crystal, symmetry, system, method, remark, result
ordered W0.5Mo1.5PtAg, Pm, "Mg_Ag (next to 2 Ag, 6 Mo and 4 Pt), 25% Mg-doped", rev-vdW-DF2, -, D(E) averaged from about 0.4 eV below to about 0.4 eV above EF 0.784 states/eV per atom
KRbWCl6, F-43m, -, DFT (r2SCAN), -, volumetric mass density 3.606 g/cm3; ⟨dNN⟩ 2.620 angstrom; cell length a 9.865 angstrom; avg. distance from Rb to its 12 NNs 3.489 angstrom; avg. distance from K to its 12 NNs 3.489 angstrom
L12 AgAu3, Pm-3m, -, DFT (PBE), -, V/N 17.8 Å^3/atom
SnSb, I-4m2, "(100) surface, 14.9 Å film", DFT (PBE), doubtful: it includes the strain energy of another functional's geometry, surface energy per unit area 0.27 J/m^2
ordered Zr0.5Ti0.5Si2, Pm, -, DFT (PBEsol), -, cell length a 3.594 angstrom; b-axis lattice constant 3.605 angstrom; lattice parameter c 7.241 angstrom; volumetric mass density 4.594 g/cm3; ⟨dNN⟩ 2.526 angstrom; avg. distance from Zr to its 10 NNs 2.780 angstrom
Zr3TaSe8, P2/m, "sheet, 1 layer", PBE+D3(BJ), -, work function 5.04 eV
TiAu4, I4/m, "(110) surface, film thickness 9.1 Å", DFT (r2SCAN), -, D(E) averaged from about 0.2 eV below to about 0.2 eV above EF 0.671 states/eV per atom
Hf3VO8, C222, -, DFT (PBEsol), -, highest spin moment of any atom 0.973 μB